crystal & symmetry & functional & result \\
\hline
ScSrZn4 & Pmmm & DFT (PBEsol) & density of states N(E) averaged over approximately E_F ± 0.2 eV 0.591 states/eV per atom; G_Hill 31.14 GPa; modulus of elasticity (Hill average) 78.37 GPa; polycrystalline Poisson's ratio ν (Hill average) 0.258; longitudinal sound velocity v_l (polycrystalline) 4.132 km s⁻¹; transverse elastic wave velocity in the polycrystal 2.358 km s⁻¹ \\
NbS6SnTa & Cm & SevenNet-0 (machine-learned potential) & cell volume per atom 24.8 Å3/atom \\
O8SSeTe2 & Cm & r2SCAN meta-GGA & formation enthalpy -0.98 eV atom⁻¹ \\
Ca4PdPt & C2/m & r2SCAN meta-GGA & cell volume per atom 32.5 Å3/atom \\